First-principles data

| Crystal | System | Functional | Remark | Result |
|---|---|---|---|---|
| the reaction Ru(C2H5)Cp(CO)2* → Ru(C2H5)(CO)2* + (Cp)* on Ru(0001) precovered with 7.5 CO per nm² | 1.59 nm² cell | rev-vdW-DF2 | this method missed its lab check on clean surfaces' barriers; DFT didn't follow the whole path; the clean surface's value is doubtful; it binds differently on the clean surface | transition-state energy relative to that on the clean surface, both referenced to the gas phase 1.44 eV |
| hydroxylated (001) face of monoclinic-phase HfO2 with bridge-bonded OH at an areal density of 7.6 nm⁻² | band of the bend of OH bonded to two Hf (mixed with the antisymmetric Hf-O stretch of O bonded to three Hf; the 3rd highest in wavenumber of 4 such; 2 modes per cell) at the reacting site after the step O-H* + O-HfCl3* → (O)2HfCl2* + HCl (earlier: HfCl4 binds at O-H and loses Cl as HCl; one surface proton had also moved), 1.1 nm² supercell | r²SCAN+rVV10 | such values missed their lab check in r2SCAN+rVV10; the product may have lower forms | intensity-weighted harmonic frequency ΣI_iω_i/ΣI_i 740 cm^-1 |